Computed values

| Compound | Case | Method | Bader charge of the Ca atom (in the top atomic layer) [e] | Bader charge of the Ca atom (in the second atomic layer) [e] | Bader charge of the Ca atom (in the third atomic layer) [e] | Bader charge of the Ca atom (in the fourth atomic layer) [e] | Bader charge of the Ca atom (in the sixth atomic layer) [e] |
|---|---|---|---|---|---|---|---|
| clean InN(10-10) | neutral Ca atom on In's site, 1.61 nm² cell | r2SCAN+rVV10 | 1.53 | 1.48 | 1.47 | 1.48 | 1.47 |